First-principles data

Compound	Space group	Theory	Remark	Alloy formation enthalpy from the P-3m1 parent compounds Rb2NaIrBr6 and K2NaIrBr6 [meV per atom]
monoclinic K3RbNa2Ir2Br12	Cm, No. 8	LDA	doubtful: it includes the strain energy of another functional's geometry	0.004
KRbNaIrBr6	Cm	HSE06	doubtful: it includes the strain energy of another functional's geometry	0.306